Calculated properties

CuFeAlO4 (P21) by r2SCAN+U → rms displacement at 298 K (Al, a) 0.063 Å, rms displacement at 298 K (Al, b) 0.071 Å, rms displacement at 298 K (Al, c) 0.066 Å, rms displacement at 298 K (O, a) 0.073 Å, rms displacement at 298 K (O, b) 0.086 Å, rms displacement at 298 K (O, c) 0.078 Å
Ca1 Fe2 P2 (I4/mmm) by r2SCAN (remark: may be too low, without LO-TO splitting) → highest phonon frequency 381 cm-1
Co2 In1 Nb2 Sb1 (I4̄2d), free holes by r2SCAN + SOC (remark: The undoped crystal's own electrons and holes change the coefficient by 10 μV/K or more up to 10¹⁹ per cm³ at 900 K, and the second set's often at heavier doping and lower temperature too. Those values hang on the gap, and on giving electrons and holes the same relaxation time. HSE06 gives these bands a gap of 0.89 eV) → Seebeck coefficient at 900 K (doping 1e+18 per cm³) 242 μV/K, Seebeck coefficient at 900 K (doping 1e+19 per cm³) 441 μV/K, Seebeck coefficient at 900 K (doping 1e+20 per cm³) 289 μV/K, Seebeck coefficient at 900 K (doping 1e+21 per cm³) 152 μV/K
A15 Nb₃Bi by r2SCAN → mean on site force constant (Nb) 166 N/m, mean on site force constant (Bi) 193 N/m
B2 Ca2 O5 (P2₁/c) by HSE06 → electronic permittivity 2.70, refractive index 1.64, birefringence 0.094, reflectance below the gap 0.059, electronic polarisability 9.20 Å³ per formula unit
h-TbInO₃, at a temperature of 300 K by r2SCAN → lattice thermal conductivity (a) 12 W/(m K), lattice thermal conductivity (b) 12 W/(m K), lattice thermal conductivity (c) 14 W/(m K)
F6 Li1 Nb1 (R3̄), electrons in the conduction band by r2SCAN + SOC (remark: The electrons are so heavy that they may hop rather than move in bands, which the calculation assumes) → Seebeck coefficient at 300 K (doping 1e+18 per cm³) -866 μV/K, Seebeck coefficient at 300 K (doping 1e+19 per cm³) -667 μV/K, Seebeck coefficient at 300 K (doping 1e+20 per cm³) -469 μV/K, Seebeck coefficient at 300 K (doping 1e+21 per cm³) -270 μV/K
Al1 Bi1 Mg2 O6 (R3) by r2SCAN (remark: signs depend on the cell's orientation) → piezoelectric stress coefficient (e11) 0.08 C/m², piezoelectric stress coefficient (e14) 0.00 C/m², piezoelectric stress coefficient (e15) -0.25 C/m², piezoelectric stress coefficient (e22) -0.10 C/m², piezoelectric stress coefficient (e31) 0.23 C/m², piezoelectric stress coefficient (e33) -0.16 C/m²